Compound & Space group & measured & Functional & Remark & ΔH$_f$ [eV atom⁻¹] \\
\hline
Mg$_2$Cd$_3$SeS$_4$ & Cm, #8 & - & PET-MAD-S 1.6 (machine-learned potential) & - & -1.13 \\
In$_3$PAsBi & Imm2, #44 & - & PET-MAD-S 1.6 (machine-learned potential) & - & -0.23 \\
Sr$_3$Al$_2$O$_6$ & I4/mmm, #139 & Sr3Al2O6 (Pa-3): formation enthalpy -844.79 kcal/mol (298 K) & LDA & doubtful: it includes the strain energy of another functional's geometry & -3.29 \\
Ag$_2$BiAsO$_6$ & C2, #5 & - & SCAN & doubtful: it includes the strain energy of another functional's geometry & -0.81 \\
LuInB$_2$O$_6$ & R$\bar{3}$, #148 & - & PBEsol & - & -2.61 \\
Rb$_2$TeF$_4$Br$_2$ & I4/mmm, #139 & - & SevenNet-l3i5 (machine-learned potential) & - & -2.08 \\
Cs$_3$RbBr$_3$I & Amm2, #38 & - & WC & doubtful: it includes the strain energy of another functional's geometry & -1.83 \\
Ti$_2$V & P$\bar{3}$m1, #164 & - & LDA & - & 0.09 \\
TlCuTe & P4/nmm, #129 & - & rVV10 & - & -0.08 \\
Ga$_3$Al$_4$P$_6$Sb & R3m, #160 & - & HSE06 & doubtful: it includes the strain energy of another functional's geometry & -0.56 \\
BeCd$_5$Te$_6$ & R3, #146 & - & PBEsol & - & -0.35 \\
BaO4 & P2/m & - & r2SCAN+D3(BJ) & - & -1.06 \\
Pb$_3$S$_2$Se & P$\bar{3}$m1, #164 & - & r2SCAN & - & -0.68 \\
MgCd$_3$Te$_4$ & I$\bar{4}$2m, #121 & - & LAK & - & -0.71 \\
OsPdSb & F$\bar{4}$3m, #216 & - & PET-OMat-S (machine-learned potential) & - & 0.30 \\
TiTa$_3$C$_2$ & P3m1, #156 & - & mBEEF & - & -0.61 \\
Hf$_3$NbPd$_2$ & P4mm, #99 & - & LDA & doubtful: it includes the strain energy of another functional's geometry & -0.39 \\
LiZn$_2$AlO$_4$ & I$\bar{4}$2m, #121 & - & RPA@r2SCAN & - & -2.36 \\
LiOsF$_6$ & R$\bar{3}$, #148 & - & LAK & doubtful: it includes the strain energy of another functional's geometry & -2.46 \\
Mn3HgTe4 & R3m & - & AM05 & not the ground state; doubtful: it includes the strain energy of another functional's geometry & 0.06 \\
AgAlTe$_2$ & R$\bar{3}$m, #166 & - & MACE-MPA-0 (machine-learned potential) & - & -0.25 \\
Sc$_2$Se & P6$_3$/mmc, #194 & - & r2SCAN+rVV10 & - & -1.14 \\
NbCo$_4$Al & F$\bar{4}$3m, #216 & - & LDA & - & -0.34 \\
Rb$_3$ClI$_2$ & P$\bar{3}$m1, #164 & - & r2SCAN+D4 & - & -1.99 \\